Calculated properties

underdense amorphous InGaZnO4 of density 4.75 g/cm³, O atom (bonded to 2 In, 1 Ga and 1 Zn; 3.34 Å from the defect) at interstitial H (charge -1; as H on metal; nearest metals In at 1.8 Å, Ga at 2.8 Å, In at 3.1 Å, In at 3.1 Å and Zn at 3.2 Å)
functional: HSE06 on r²SCAN geometries
remark: such values missed their lab check; a learned potential made the glass; usually not the lowest form at this charge
C_Q(¹⁷O): -2.72 MHz

isolated system of one neutral beryllium atom and one neutral arsenic atom, zero of energy at infinitely separated atoms, lowest electronic state obtained
functional: scalar-relativistic LDA
remark: not checked against measurements
V(r = 1.4 Å): 3.803 eV
V(r = 1.5 Å): 1.383 eV
V(r = 1.6 Å): -0.191 eV
V(r = 1.8 Å): -1.698 eV
V(r = 2 Å): -1.983 eV

indium gallium oxide (amorphous, 1 In per 1 Ga), O atom (bonded to 4 In; 3.62 Å from the defect) at interstitial H (charge +1; as a hydroxyl; nearest metals Ga at 2.3 Å, Ga at 2.3 Å, Ga at 2.5 Å, Ga at 2.9 Å and In at 3.2 Å)
functional: LAK on r²SCAN geometries
remark: such values missed their lab check; a learned potential made the glass
C_Q(¹⁷O): 1.50 MHz

reactant complex of the gas-phase ligand exchange Cu(dmap)2 + BH3 → CuH(dmap) + BH2OCH(CH2N(CH3)2)(CH3), doublet; dmap: 1-dimethylamino-2-propoxide
functional: ωB97X-D3(BJ)
molar entropy at 298 K and 1 bar referenced to the isolated reactants: -162.2 J/(mol K)
overall charge on the first reactant's atoms by Hirshfeld (stockholder) partitioning: 0.42 e
excess of spin-up over spin-down electrons on the first reactant's atoms: 1.00

gas-phase dissociative electron attachment e⁻ + SiH2(NHtBu) → SiH2⁻ + NHtBu
functional: ωB97M-V//ωB97X-D3(BJ)
remark: not checked against measurements
thermodynamic threshold energy at 0 K: 2.14 eV

the gas-phase dissociative ionization e⁻ + TaOCl3 → TaCl3⁺ + O + 2 e⁻
functional: B2GP-PLYP-D3(BJ)//ωB97X-D3(BJ)
remark: not checked against measurements
thermodynamic threshold energy at 0 K: 15.82 eV

gaseous SnCl3(NCO)⁻, doublet, anion of: trichloro(isocyanato)tin
functional: ωB97X-D3(BJ)
center-to-ligand d_min(Sn–Cl): 2.384 angstrom
maximum Sn–Cl distance (central atom to ligand): 2.495 angstrom
Sn–N interatomic distance: 2.066 angstrom
smallest angle subtended at tin by two bonded chlorine atoms: 102 °
largest Cl–Sn–Cl bond angle: 152 °
Cl-Sn-N bond angle (min.): 95 °

face-centered tetragonal In
functional: PBEsol
lattice parameter a: 3.223 angstrom
c-axis length: 4.921 angstrom
measured: a = 3.25, c = 4.95 Å (A6, body-centred tetragonal cell)

4H-SiC, Ru_i defect, global-minimum configuration found for each charge state
functional: HSE06
remark: not checked against measurements
shift of the defect formation energy on -1.5% hydrostatic volume change, q = +1, Fermi level pinned at the valence band maximum: 284 meV
shift of the defect formation energy on +1.5% hydrostatic volume change, q = +1, Fermi level pinned at the valence band maximum: -273 meV
formation enthalpy change of the defect in charge state +1 with -2% equibiaxial strain in the (001) plane, Fermi energy at the valence-band edge: 900 meV
formation enthalpy change of the defect in charge state +1 with +2% equibiaxial strain in the (001) plane, Fermi energy at the valence-band edge: -670 meV
E_form(ε = -1%) − E_form(ε = 0), uniaxial σ ∥ [100], q = +1, EF = EV, lowest-energy orientation: 187 meV
E_form(ε = +1%) − E_form(ε = 0), uniaxial σ ∥ [100], q = +1, EF = EV, lowest-energy orientation: -140 meV

glassy Ga2O3, Ga atom (bonded to 5 O; 3.06 Å from the defect) at interstitial H (charge +1; as a hydroxyl; nearest metals Ga at 2.3 Å, Ga at 2.4 Å, Ga at 2.5 Å, Ga at 2.7 Å and Ga at 3.1 Å)
functional: r²SCAN
remark: not checked against measurements; a learned potential made the glass; without the cell's charged background, about 0.2 eV higher per unit of positive charge; with the core hole its sign may differ
Ga 1s binding energy shift in the initial-state approximation, relative to the Ga mean in the pristine film: 0.21 eV
Ga 1s BE shift (initial state only, same atom, defective minus pristine): 0.22 eV

gaseous SnH2I2⁻, doublet, anion of: dihydridodiiodotin
functional: ωB97X-D3(BJ)
Sn Hirshfeld charge: 0.09 e
Hirshfeld (stockholder) charge of each H atom: -0.12 e
Hirshfeld (stockholder) charge of each I atom: -0.42 e
Hirshfeld atomic spin population of tin: 0.49
Hirshfeld spin density on each hydrogen atom: 0.04
Hirshfeld spin density on each iodine atom: 0.21

wurtzite AlN with B on 8.33% of the cation sites, (0001) film at 0% biaxial strain, one quasi-random Al44B4N48 cell, uniform polarization reversal through the layered hexagonal structure
functional: PBEsol
spontaneous polarization Ps (half the switched charge along c): 137.7 μC/cm²

Σ9(111)/(-1-15)[1-10] asymmetric tilt grain boundary of fcc rhodium
functional: RPBE
remark: not checked against measurements
work of separation: 2.92 J/m^2

Ru (P63/mmc), scandium on the ruthenium sublattice at the γus configuration for (10-10) slip by 1/3[-12-10]
functional: PBEsol on r²SCAN geometries
remark: not checked against measurements; the reference site may not be converged
segregation energy at the site closest to the fault plane (negative = bound): -0.878 eV

amorphous oxide with a metal composition of In:Ga:Zn = 4:2:3, O atom (of a hydroxyl; neighbours Ga at 1.95 Å (which has 4 O), Zn at 2.02 Å (4 O), Zn at 2.25 Å (5 O); H at 0.979 Å; 0.98 Å from the defect) at interstitial H (charge -1; as a hydroxyl; nearest metals Ga at 2.3 Å, Zn at 2.5 Å, Zn at 2.5 Å, Zn at 2.5 Å and Ga at 2.6 Å)
functional: HSE06 ΔSCF on r²SCAN geometries
remark: a learned potential made the glass; it may ionize in a larger cell; metals trap two of the electrons, and in HSE06 such forms are almost never as stable as charge +1; without the cell's charged background, about 0.2 eV higher per unit of positive charge
O 1s binding energy relative to the average for oxygen in the defect-free film: 1.90 eV

substrate-free Hf0.5Zr0.5O2 film with a thickness of 8 cation layers, cut parallel to the (101) plane of the polar Pca21 crystal, polarization along c, alternating Hf and Zr planes, 1 O replaced by NH per 37 Å² cell on each surface
functional: r²SCAN+rVV10
remark: not checked against measurements
relaxation of the metal-layer spacing d_7,8 compared with the bulk crystal (first layer on the positive side of the polarization): -13.6 %

amorphous In-Zn oxide (In:Zn = 5:1), O atom (bonded to 3 In at 2.07 to 2.11 Å), defect-free, quenched sample 1
functional: r²SCAN with semicore states
remark: such values missed their lab check; a learned potential made the glass
C_Q(¹⁷O): 7.88 MHz

Mo (Im-3m), Cr on Mo's site
functional: RPBE
remark: the same calculation in PBEsol missed its lab check
elastic dipole P, with Pij = P δij (positive for expansion of the host): -5.7 eV

dissociative (e,2e) reaction of gas-phase HF yielding F⁺ and atomic H
functional: r²SCAN-D4//ωB97X-D3(BJ)
remark: not checked against measurements
thermodynamic threshold energy at 0 K: 23.21 eV

Si2N2O with an amorphous structure, reaction Si-O + H2 → Si-H + H-O of one molecule with one Si-O bond, at one 1.68 Å bond picked for a low product, with the attacked Si bonded to 3 O and 1 N, and the leaving O to 2 Si at an angle of 89° to the bond, with the molecule beside it, before it reacts
functional: r²SCAN+rVV10
remark: a learned potential made the glass
net Bader charge of the silicon atom under attack: 3.19 e
Bader effective charge of the departing O atom: -1.63 e
Bader charge of the molecule's attacking hydrogen: 0.02 e
AIM charge on the hydrogen atom being transferred: -0.03 e

orthorhombic Pca2_1 ZrO2 with Y and Si on 6.25% and 3.12% of the cation sites and compensating V_O on 1.56% of the O sites, zero external stress, random alloy modelled by one Zr29Y2SiO63 SQS
functional: HSE06
remark: not checked against measurements
direction-averaged optical permittivity: 4.55

amorphous In-Zn oxide (In:Zn = 1:5), Zn atom (neighbours O at 1.93, 1.96, 2.16 and 2.18 Å; H at 1.64 Å; nearest metal Zn at 2.83 Å; 1.64 Å from the defect) at interstitial H (charge 0; as H on metal; nearest metals Zn at 1.6 Å, Zn at 1.8 Å, In at 2.7 Å, Zn at 2.9 Å and Zn at 2.9 Å)
functional: r²SCAN
remark: a learned potential made the glass; the structure isn't a minimum in HSE06; the isotropic part lacks core polarization; this form is never the stable one in HSE06
isotropic ⁶⁷Zn hyperfine coupling constant: -6.9 MHz
principal ⁶⁷Zn hyperfine coupling constant of smallest magnitude: 10.9 MHz
⁶⁷Zn hyperfine tensor eigenvalue of second-largest magnitude: -12.0 MHz
zinc-67 principal hyperfine parameter A of largest magnitude: -19.6 MHz

C54 TiSi2 (Fddd), Mn_Ti defect
functional: r²SCAN
remark: not checked against measurements
relaxation volume ΔV_rel: -5.7 Å3
site-projected magnetic moment at the solute, μ_solute: 2.3 Bohr magnetons
defect-induced change in total magnetic moment: 1.3 Bohr magnetons
dE_f/dε for biaxial strain in the (001) plane, tension positive: 88 meV/%
strain coefficient of the formation energy for uniaxial stress along [100], tension positive: 50 meV/%

clean (111) surface of iridium, surface Ir atom (bonded to 9 Ir, and to Si of the adsorbate; 0.1 Å above the adsorbate-free surface's top heavy atom; one of 2 alike) beside reacted SiH2 (split into SiH (on Ir) and H (on Ir)), 0.98 nm⁻² coverage
functional: r²SCAN+rVV10
remark: other products may be lower
minimum Ir–Ir bond length: 2.65 angstrom
longest Ir–Ir bond length: 2.86 angstrom
r(Ir_surf–Si_ads): 2.30 angstrom

gaseous CrO2HEt, name: ethylhydridodioxochromium
functional: binary-encounter-Bethe (BEB) theory on Hartree-Fock orbitals with an ωB97M-V threshold
remark: not checked against measurements; its ionization threshold is unsure; Hartree-Fock's electronic state may differ from DFT's
peak value of the total electron ionisation cross-section Q_ion: 10.9 Å²
electron energy at which the ionization cross section peaks: 91 eV

amorphous In2O3, O atom (neighbours In at 2.12 Å (which has 6 O), In at 2.19 Å (6 O), In at 2.22 Å (6 O), In at 2.30 Å (6 O); 2.67 Å from the defect) at interstitial H (charge -1; as H on metal; nearest metals In at 1.8 Å, In at 2.0 Å, In at 2.2 Å, In at 3.0 Å and In at 3.4 Å)
functional: r²SCAN
remark: not checked against measurements; a learned potential made the glass; usually not the lowest form at this charge; includes a lasting rearrangement of the glass; without the cell's charged background, about 0.2 eV higher per unit of positive charge; with the core hole its sign may differ
O 1s binding energy shift in the initial-state approximation, relative to the O mean in the pristine film: -0.05 eV
O 1s BE shift (initial state only, same atom, defective minus pristine): -0.35 eV

bare InP(110) surface, surface In atom (bonded to 3 P, and to O of the adsorbate; 0.5 Å below the adsorbate-free surface's top heavy atom) beside intact adsorbed MeOH, 0.68 nm⁻² coverage
functional: HSE06 ΔSCF on r²SCAN+rVV10 geometries
remark: its lab check passed, but had no case like this
In 3d5/2 CLS relative to the substrate component: 0.13 eV

BCl3(ads) on clean Co(0001), coverage 1.19 per nm², reacted: split into BCl (on Co) and 2 × Cl (on Co), 2 B-Cl bonds opened
functional: r²SCAN+rVV10
remark: this method missed its lab check; other products may be lower
reactive adsorption energy from the gas (negative if exothermic): -3.14 eV

clean strained-Si (001) surface (2×1, −1.5% in-plane strain), reaction SiH2Cl2(g) → SiHCl2* + H* (dissociative adsorption) at the two atoms of one dimer (bare Si and bare Si), periodic surface cell, 2.29 nm²
functional: r²SCAN+rVV10
remark: not checked against measurements
energy of adsorption before reaction, with negative values for bound states: -0.46 eV
energy change on going from the separated reactants to the product: -2.36 eV

gas-phase dissociation TiCl(OMe)⁺ → TiCl⁺ + OCH3
functional: ωB97M-V//ωB97X-D3(BJ)
remark: not checked against measurements; unsure, as CCSD(T) disagrees
reaction energy for dissociation at 0 K: 4.51 eV

hydroxylated monoclinic HfO2(-111), with 2.3 terminal OH and 2.3 bridging OH per nm², reaction O-Hf(NEtMe)3* + OH → O-Hf(NEtMe)2(OH)* + NEtMe (ligand's substitution by a radical; following O-H* + Hf(NEtMe)4 → O-Hf(NEtMe)3* + HNEtMe; the grafted Hf is bonded to two O of the surface), 1.31 nm² cell
functional: r²SCAN+rVV10
change in the reaction energy on including ZPE, for separated reactants going to separated products: -0.01 eV

gas-phase dissociative electron attachment e⁻ + Zr(OEt) → Zr⁻ + OEt
functional: PBE0-D3(BJ)//ωB97X-D3(BJ)
remark: not checked against measurements; an atom's spin-orbit lowering may be too small; a structure keeps a stray imaginary mode
thermodynamic threshold energy at 0 K: 4.09 eV